hybrid DFT (HSE06) run on tetragonal LaGa3 in I4/mmm, No. 139, constrained to the YGa3 lattice finished: calculated band gap = 0.00 eV